{"formula": "Sc₃TeS", "sg": "P2₁/m, monoclinic", "xc": "r2SCAN meta-GGA", "cell volume per atom [Å^3/atom]": 21}